Simulation summary

Formula  System  Method  Remark  Result
interstitial O near the interface of amorphous HfO2 on amorphous InGaZn4O7  0.5 Å into the amorphous InGaZn4O7 from interface 1, bonded to 2 O at charge +2, bonded to 2 Hf + 1 Zn at charge -2  HSE06  one site in one model; a metastable level; includes a wider rearrangement of the stack; the defect moves or rebonds away from this site; this method missed its lab check  E(-1/-2) − EV, with EV of amorphous InGaZn4O7 1.71 eV; (-1/-2) charge transition level below the CBM of amorphous InGaZn4O7 0.77 eV; E(-1/-2) − EV, with EV of amorphous HfO2 1.45 eV; (-1/-2) charge transition level below the CBM of amorphous HfO2 4.11 eV
N substituting for O near the a-Al2O3/a-InGaZn4O7 interface  mixed Al/Zn coordination (2 Al, 2 Zn), 0.0 Å inside a-Al2O3 from interface 1  HISS  one site in one model; includes a wider rearrangement of the stack; not converged with the cell's size; the same calculation in HSE06 missed its lab check  E(+2/+1) − EV, with EV of amorphous InGaZn4O7 2.17 eV